First-principles data

zirconium diffusion along the Σ5 (210)[001] symmetric tilt grain boundary in fcc copper by DFT-r2SCAN (remark: this method missed its lab check) => substitutional Zr energy relative to the most stable Zr site there 0.40 eV, substitutional zirconium–copper vacancy pair energy relative to the most stable zirconium state there 0.00 eV, interstitial or interstitialcy Zr defect energy, with the most stable Zr state there as zero 0.52 eV